Simulation summary

## half-monolayer (2×1) phase of O in triply coordinated sites on Mo(110), C atom (in C3H8N; bonded to 3 H and C) of reacted Zr(NEtMe)4 (split into C9H24N3Zr (on Mo and O) and C3H8N (on Mo)), surface coverage 0.55 nm⁻²
PBEsol ΔSCF on r2SCAN+rVV10 geometries results
remark: not checked against measurements; other products may be lower
core-level C 1s binding-energy shift (relative to C bonded to 3 H and C in gaseous Zr(NEtMe)4, after adding the adsorbate-free surface's work function): -0.25 eV

## surface-hydroxylated bixbyite-structured In2O3(111) bearing 3.4 bridge-bonded OH per nm², C atom (in C4H13N2Si; bonded to 3 H and N; one of 4 alike) of the adsorbed product of the step O-H* + SiH(NMe2)3 → O-SiH(NMe2)2* + HNMe2, surface coverage 0.56 nm⁻²
PBEsol ΔSCF on r2SCAN+rVV10 geometries results
remark: not checked against measurements; the product may have lower forms
ΔEB(C 1s) relative to gas-phase 3DMAS (C bound to 3 H and N): -1.04 eV

## clean Si(111)(2×2), adatom–rest-atom model, C atom (bonded to 3 H and C) of intact adsorbed EtSH, surface coverage 0.65 nm⁻²
r2SCAN ΔSCF on r2SCAN+rVV10 geometries results
remark: not checked against measurements; the real surface's full reconstruction is left out; at best metastable, as a reacted form is lower
C 1s CLS (reference: C bonded to 3 H and C in gas-phase C2H5SH): -0.38 eV
initial-state part of the C 1s shift (relative to C bonded to 3 H and C in gaseous EtSH): 1.22 eV
final-state (screening) part of the C 1s shift (relative to C bonded to 3 H and C in gaseous EtSH): -1.60 eV

## α-cristobalite SiO2(101) slab with single (Q3) silanols at a coverage of 4.9 nm⁻², C atom (in a molecule with no bond to the surface; bonded to 3 H and C; one of 8 alike) of intact adsorbed Hf(NEt2)4, surface coverage 0.61 nm⁻²
HSE06 ΔSCF on r2SCAN+rVV10 geometries results
remark: not checked against measurements; at best metastable, as a reacted form is lower
core-level C 1s binding-energy shift (relative to C bonded to 3 H and C in gaseous Hf(NEt2)4): 0.24 eV

## hydroxylated α-Al2O3(0001), with 15.3 bridging OH per nm², C atom (bonded to 3 H and C; one of 8 alike) of intact adsorbed Ti(OiPr)4, coverage 0.73 per nm²
r2SCAN ΔSCF on r2SCAN+rVV10 geometries results
remark: not checked against measurements
core-level C 1s binding-energy shift (relative to C bonded to 3 H and C in gaseous Ti(OiPr)4): -0.74 eV
initial-state part of the C 1s shift (relative to C bonded to 3 H and C in gaseous Ti(OiPr)4): 0.05 eV

## hydroxylated monoclinic HfO2(-111) surface (2.3 terminal OH/nm², 2.3 bridging OH/nm²), C atom (bonded to 3 H and C; one of 12 alike) of intact adsorbed Hf(OtBu)4, surface coverage 0.57 nm⁻²
r2SCAN ΔSCF on r2SCAN+rVV10 geometries results
remark: not checked against measurements
core-level C 1s binding-energy shift (relative to C bonded to 3 H and C in gaseous Hf(OtBu)4): -0.59 eV
initial-state part of the C 1s shift (relative to C bonded to 3 H and C in gaseous Hf(OtBu)4): 0.50 eV
final-state (screening) part of the C 1s shift (relative to C bonded to 3 H and C in gaseous Hf(OtBu)4): -1.09 eV

## bare AlN(10-10), C atom (in C5H2F5O2; bonded to H and 2 C, and to N of the surface) of reacted hexafluoroacetylacetone (enol) (split into C5H2F5O2 (on Al and N) and F (on Al)), coverage 1.08 per nm²
PBEsol ΔSCF on r2SCAN+rVV10 geometries results
remark: not checked against measurements; other products may be lower
ΔBE(C 1s) vs. C bonded to H and 2 C in Hhfac(g): -0.18 eV

## adsorbate-free W(110), C atom (bonded to H, 2 C and Ru; one of 4 alike) of intact adsorbed RuCp2, surface coverage 0.88 nm⁻²
RPBE ΔSCF on r2SCAN+rVV10 geometries results
remark: not checked against measurements; partly dissociated, with a bond stretched by over 18%
work-function-corrected C 1s BE shift (adsorbate-free surface Φ added) relative to C bonded to H, 2 C and Ru in gas-phase Ru(C5H5)2: -0.86 eV

## adsorbate-free Ru(0001), C atom (bonded to 3 H and C, and to Ru of the surface) of intact adsorbed W(NtBu)2(NMe2)2, surface coverage 0.63 nm⁻²
RPBE ΔSCF on r2SCAN+rVV10 geometries results
remark: not checked against measurements; partly dissociated, with a bond stretched by over 18%; at best metastable, as a reacted form is lower
core-level C 1s binding-energy shift (relative to C bonded to 3 H and C in gaseous W(NtBu)2(NMe2)2, after adding the adsorbate-free surface's work function): -0.61 eV

## heterostructure of SiO2 on 4H-SiC with (11-20) substrate orientation, C atom (bonded to 1 H at 1.10 Å and 3 Si at 1.85 to 1.88 Å; bonded to the added H; 2.2 Å into the 4H-SiC from the interface) at a Si vacancy with added 2 H (charge -2; 2.2 Å into the 4H-SiC from the interface) in a stack
r2SCAN ΔSCF on HSE06 geometries results
remark: atoms' shifts narrowly missed their lab check; one small model of the interface
C 1s binding energy shift with respect to the same atom without the defect: -1.17 eV